Simulation summary

Y3Te4 (space group C2/m); r²SCAN+rVV10; bulk modulus B: 42 GPa
Cd4Se3S (space group Pmn2_1); r²SCAN+rVV10; bulk modulus B: 56 GPa
Y2NiZn3 (space group Pmm2); r²SCAN; interband ε2 at 3 eV: 5.5; interband ε2 at 5 eV: 7.6
Sc2Hf3Zr (space group C2/c); r²SCAN; number of 3d electrons per scandium atom in filled states: 1.8; mean energy of the filled scandium 3d states measured from the Fermi level: -1.14 eV; number of 5d electrons per hafnium atom in filled states: 3.1; mean energy of the filled hafnium 5d states measured from the Fermi level: -1.27 eV; number of 4d electrons per zirconium atom in filled states: 3.1; mean energy of the filled zirconium 4d states measured from the Fermi level: -1.45 eV
Sc2AgAl2 (space group P4/mbm); r²SCAN; number of 3d electrons per scandium atom in filled states: 1.8; mean energy of the filled scandium 3d states measured from the Fermi level: -1.26 eV; number of 4d electrons per silver atom in filled states: 9.7; mean energy of the filled silver 4d states measured from the Fermi level: -5.33 eV; number of 3p electrons per aluminum atom in filled states: 2.6; mean energy of the filled aluminum 3p states measured from the Fermi level: -2.34 eV
CsCu4Se3 (space group P4/mmm); r²SCAN; number of 5p electrons per cesium atom in filled states: 6.0; mean energy of the filled cesium 5p states measured from the Fermi level: -9.20 eV; number of 3d electrons per copper atom in filled states: 9.8; mean energy of the filled copper 3d states measured from the Fermi level: -2.26 eV; number of 4p electrons per selenium atom in filled states: 5.0; mean energy of the filled selenium 4p states measured from the Fermi level: -3.69 eV
TaFe3 (space group Fm-3m); r²SCAN; saturation magnetic polarisation Js: 1.30 T; spin polarization of the density of states at the Fermi level: 28 %
RbNa2AlF6 (space group P21/c); r²SCAN; electron m* (∥ b): 0.55 mₑ; electron effective mass along a direction 5° from the reciprocal axis c*: 0.56 mₑ; me* at 5° from a: 0.57 mₑ
Ba2Ir2Sn (space group C2/c); r²SCAN (remark: metallic, and in good metals electrons carry most of the heat); Pugh ratio (K/G): 2.38; longitudinal sound velocity vL: 3.32 km/s; shear sound velocity: 1.72 km/s; average sound speed v_avg: 1.93 km/s; T_Debye: 191 K; theoretical minimum κL: 0.42 W/mK
olivine NaYbGeO4; r²SCAN; density: 5.89 g/cm^3
Ni4GaSn (space group Pmc2_1); r²SCAN; Vzz(Ga): 5.58 ×10²¹ V/m²; electric field gradient asymmetry η at the gallium nucleus: 0.24; Ga quadrupolar coupling constant CQ (absolute value): 23.1 MHz; max. NQR freq. (Ga): 11.7 MHz; Vzz(Sn): 6.70 ×10²¹ V/m²; electric field gradient asymmetry η at the tin nucleus: 0.04
lithium manganese borate (space group P-6); r²SCAN+U; shear modulus: 32.9 GPa; elastic modulus: 89.2 GPa; Poisson coefficient: 0.36; density: 3.32 g/cm^3; K: 101 GPa; universal anisotropy index A^U: 4.4
TiZn12 (space group I4/mmm); r²SCAN; elastic constant C11: 198 GPa; elastic constant C12: 44.7 GPa; elastic constant C13: 69.9 GPa; elastic constant C33: 152 GPa; elastic constant C44: 63.7 GPa; elastic constant C66: 49.0 GPa
Sr4BiSbO (space group Cmcm); r²SCAN shifted to the HSE06 gap+SOC; static refractive index n(0): 2.79; optical permittivity ε_opt: 7.79; refractive index at a wavelength of 589 nm: 3.26; long-wavelength birefringence: 0.104; Δn at 589 nm: 0.191; direct absorption onset at α = 1 μm⁻¹: 1.41 eV
HoYAg2Te4 (space group Cmm2); r²SCAN+rVV10 (remark: 4f levels left out); E_above_hull: 1 meV/atom; density: 7.00 g/cm^3; heat of formation with spin-orbit effects included: -1.063 eV per atom
CaTiGeO5 (space group C2/c); r²SCAN; hole effective mass at 31° from the normal to the bc plane: 1.5 mₑ; effective hole mass along a direction tilted 31° from the c axis: 4.0 mₑ; hole effective mass along b: 9.5 mₑ